Calculated properties

With r2SCAN+rVV10, we obtain for CoCp(CO)2 adsorbed on fluorinated monoclinic HfO2(-111), with 18.3 F per nm² (non-dissociative adsorption, θ = 0.76 nm⁻²) (remark: the surface is metastable, as it has a lower form; a bond of the surface opens) a shortest O(adsorbate)-Hf(surface) bond length of 2.32 Å, a largest Co-C bond length change upon adsorption of -0.046 Å, a largest C-C bond length change, adsorbed minus free molecule of 0.040 Å and a largest C-O bond length change upon adsorption of 0.030 Å.